Simulation summary

At the rev-vdW-DF2 level, SiF4 adsorbed on Si-terminated IrSi(011) (axes b < a < c) precovered with 15.3 Si per nm² (1.57 nm² cell) (remark: the layer is metastable) shows a maximum F–Si bond distance in the adsorbate of 1.58 Å.